Task: estimate the r2SCAN result for AgAuBi [F-43m].
Answer: volume-specific absorption cross-section σ_abs/V of a small sphere in H₂O (400–700 nm) 10 μm²/μm³ and volume-specific absorption cross-section σ_abs/V of a small sphere in H₂O (700–1350 nm) 11 μm²/μm³

Task: estimate the r2SCAN result for TaNb3N [P2/m].
Answer: volume-specific absorption cross-section σ_abs/V of a small sphere in H₂O (400–700 nm) 12 μm²/μm³ and volume-specific absorption cross-section σ_abs/V of a small sphere in H₂O (700–1350 nm) 3.9 μm²/μm³

Task: estimate the r2SCAN result for Hf3Zr2Bi2 [C2/m].
Answer: volume-specific absorption cross-section σ_abs/V of a small sphere in H₂O (400–700 nm) 12 μm²/μm³ and volume-specific absorption cross-section σ_abs/V of a small sphere in H₂O (700–1350 nm) 5.0 μm²/μm³

Q: What does r2SCAN give for ScPdGa3 [Pm-3m]?
A: The volume-specific absorption cross-section σ_abs/V of a small sphere in H₂O (400–700 nm) is 14 μm²/μm³ and the volume-specific absorption cross-section σ_abs/V of a small sphere in H₂O (700–1350 nm) is 4.7 μm²/μm³.

Task: estimate the r2SCAN result for Sc2RuGe2 [P4/mbm].
Answer: volume-specific absorption cross-section σ_abs/V of a small sphere in H₂O (400–700 nm) 13 μm²/μm³ and volume-specific absorption cross-section σ_abs/V of a small sphere in H₂O (700–1350 nm) 6.0 μm²/μm³

Task: estimate the r2SCAN result for Sr2PdAu3Sn4 [P-4m2].
Answer: volume-specific absorption cross-section σ_abs/V of a small sphere in H₂O (400–700 nm) 23 μm²/μm³ and volume-specific absorption cross-section σ_abs/V of a small sphere in H₂O (700–1350 nm) 5.8 μm²/μm³

Task: estimate the r2SCAN result for Ba2CaAg3Sn4 [P-4m2].
Answer: volume-specific absorption cross-section σ_abs/V of a small sphere in H₂O (400–700 nm) 23 μm²/μm³ and volume-specific absorption cross-section σ_abs/V of a small sphere in H₂O (700–1350 nm) 8.1 μm²/μm³

Q: What does r2SCAN+rVV10 give for TaPd2Se3 [P2_1/m]?
A: The volume-specific absorption cross-section σ_abs/V of a small sphere in H₂O (400–700 nm) is 11 μm²/μm³ and the volume-specific absorption cross-section σ_abs/V of a small sphere in H₂O (700–1350 nm) is 6.0 μm²/μm³.

Task: estimate the r2SCAN+rVV10 result for FrRb2As [Cmcm].
Answer: volume-specific absorption cross-section σ_abs/V of a small sphere in H₂O (400–700 nm) 20 μm²/μm³ and volume-specific absorption cross-section σ_abs/V of a small sphere in H₂O (700–1350 nm) 6.2 μm²/μm³

Q: What does r2SCAN give for KSrReH9 [Pnma]?
A: The volume-specific absorption cross-section σ_abs/V of a small sphere in H₂O (400–700 nm) is 17 μm²/μm³ and the volume-specific absorption cross-section σ_abs/V of a small sphere in H₂O (700–1350 nm) is 8.2 μm²/μm³.

Q: What does r2SCAN give for MAX-phase Ti2GaN?
A: The volume-specific absorption cross-section σ_abs/V of a small sphere in H₂O (400–700 nm) is 14 μm²/μm³ and the volume-specific absorption cross-section σ_abs/V of a small sphere in H₂O (700–1350 nm) is 5.1 μm²/μm³.

Task: estimate the r2SCAN result for Yb3PbO [Pm-3m].
Answer: volume-specific absorption cross-section σ_abs/V of a small sphere in H₂O (400–700 nm) 15 μm²/μm³ and volume-specific absorption cross-section σ_abs/V of a small sphere in H₂O (700–1350 nm) 5.3 μm²/μm³